{"compound": "V4Mo5(100) slab", "space_group": "I4/mmm, no. 139", "system": "9.1 Å film", "method": "r²SCAN", "average nearest-neighbour interatomic distance [Å]": 2.571, "height difference between the highest and lowest nuclei in the film [Å]": 7.673, "shortest interatomic contact [Å]": 2.486}
{"compound": "HMnNiO3", "space_group": "Cmc2_1, no. 36", "system": "neutral vacant Ni site, 24-atom cell, from the pure elements", "method": "GAM", "remark": "doubtful: it includes the strain energy of another functional's geometry", "E_form [eV]": 1.20}
{"compound": "Ti2VCN2", "space_group": "I4/mmm, no. 139", "method": "PBEsol+DMFT", "maximum PM-phase persistent d-shell moment [Bohr magnetons]": 0.310, "max. instantaneous d moment [Bohr magnetons]": 1.789, "mass enhancement m*/m": 1.296}
{"compound": "CaSn2Se3", "space_group": "C2/m, no. 12", "method": "PET-OMat-S (machine-learned potential)", "average volume per atom [Å^3/atom]": 27.7}